DFT results

HSE06 ΔSCF gives an As atom (bonded to 2 Ga at 2.48 to 2.54 Å and 1 As at 2.48 Å; 0.0 Å from the defect's centre; 1.2 Å into the GaAs from the interface) at an As dangling bond (backed by two Ga and one As) (charge -1; 1.2 Å into the GaAs from the interface) in a stack of Al₂O₃/As-terminated GaAs(001) (remark: atoms' shifts narrowly missed their lab check; one small model of the interface) a core-level As 3d binding-energy shift (relative to the same atom without the defect) of -1.33 eV.